Calculated properties

crystal	symmetry	case	method	remark	result
L-Mg2NF	-	(001) surface plane, 5.0 Å film	HSE12s	-	absorptance of the freestanding film at 589 nm 0.000 %; absorptance of the freestanding film at 193 nm 3.805 %
Zr5Rh2Pt	Fmmm, No. 69	substitutional Ag on the Rh site, 1 in 8	r2SCAN+rVV10	doubtful: it includes the strain energy of another functional's geometry	substitutional energy 1.88 eV